Simulation summary

Hg6As3PCl4 (No. 1)
functional: vdW-DF-C09
remark: doubtful: it includes the strain energy of another functional's geometry
enthalpy of mixing ΔH_mix from the P-1 end members Hg3As2Cl2 and Hg3P2Cl2: 3.752 meV/atom

Hg6AsP3Cl4 (No. 1)
functional: rev-vdW-DF2
enthalpy of mixing ΔH_mix from the P-1 end members Hg3As2Cl2 and Hg3P2Cl2: 3.076 meV/atom